{"compound": "monoclinic HfO2", "space_group": "P2_1/c", "system": "S_O-S_O complex, charge -1, spin 1/2, on the O site with 3 Hf at a mean 2.08 Å and the O site with 3 Hf at a mean 2.08 Å, about C1 symmetry, nucleus: Hf with 5 O at 2.08 to 2.38 Å and 2 S at 2.41 to 2.45 Å, with the most spin", "method": "HSE06", "remark": "hardly checked against measurements for such a metal; the orbital term is left out, and may be large; the isotropic part lacks core polarization", "A_iso(¹⁷⁷Hf) [MHz]": 38.0, "dipolar ¹⁷⁷Hf hyperfine coupling constant T (A∥ = a_iso + 2T) [MHz]": 9.42}